First-principles data

Formula & Space group & Case & lab value & Theory & Remark & Result \\
\hline
diamond-cubic germanium & Fd-3m & - & density 5.32 g/cm³ (α) & PBEsol & doubtful & density ρ 5.281 g/cm³ \\
trigonal AuSbPBr & P3m1 & at 1 GPa & - & r2SCAN+D4 & - & average DOS within approximately ±0.2 eV of the Fermi level 0.344 states/eV per atom \\
trigonal Pb2GeSn & P3m1 & - & - & PBE & - & formation energy per atom 0.26 eV/atom \\
HfZrTi2O8 & C2/m & - & - & MACE-MPA-0 (machine-learned potential) & - & volume 11.8 Å^3/atom \\
YCo5 & P6/mmm & - & ordered moment 1.77 μB (CaCu5 type, for Co, 2c site, neutron diffraction) & PBEsol & - & average DOS within approximately ±0.2 eV of the Fermi level 1.573 states/eV per atom; near-EF spin polarization -76.48 %; largest atomic spin magnetic moment 1.460 Bohr magnetons \\
tetragonal YCoGa5 & P4/mmm & at 3 GPa & - & r²SCAN & - & average DOS within approximately ±0.2 eV of the Fermi level 0.241 states/eV per atom \\
trigonal GePbC & P3m1 & - & - & r2SCAN+rVV10 & - & average DOS within approximately ±0.2 eV of the Fermi level 0.297 states/eV per atom \\
MoS2 & - & sheet & - & Stillinger-Weber (force field) & without LO-TO splitting & highest-frequency Γ mode without LO–TO splitting 506 1/cm \\